Simulation summary

Sn₂Si₃ (Cm) (on the lattice of Ge2Si3) was studied in HSE12s, where its DOS near EF (about ±0.2 eV) equals 0.051 states/eV per atom. ZrO₂ (C2/m) (on the lattice of TiO2) was studied in r²SCAN, where its lowest Γ-point phonon frequency excluding acoustic modes (imaginary reported as negative) equals -264.1 cm^-1, its ε∞ (isotropic average) equals 4.213 and its n∞ (orientational average) equals 2.053. When unstrained ZrO2 (phase not stated) is measured, the electronic permittivity is 4.8 (refractive index squared) and the refractive index is 2.15. Within PBEsol0+SOC, M-fergusonite LuNbO₄ (+2% biaxial strain in the (001) plane, other dimensions held) is found to have a theoretical Eg of 6.04 eV. Ca₄Zn₄S₅Se₃ (P3m1) was studied in r²SCAN, where its CBM effective mass equals 0.27 m_e. Within SevenNet-0 (machine-learned potential), ZnSc₂SeS₃ (Cm) is found to have a bulk modulus of 31 GPa. InGa₂AlP₄ (P3m1) was studied in PET-MAD-S 1.6 (machine-learned potential), where its volume per atom equals 21.6 Å³ per atom. Within HSE, Heusler TiPd2Sn (Fm-3m) is found to have a lowest Γ-point phonon frequency excluding acoustic modes (imaginary reported as negative) of 94.87 cm^-1. Within DFT-LDA, CaRhF₆ (R-3) (remark: doubtful: it includes the strain energy of another functional's geometry) is found to have an enthalpy of formation of -2.59 eV atom⁻¹.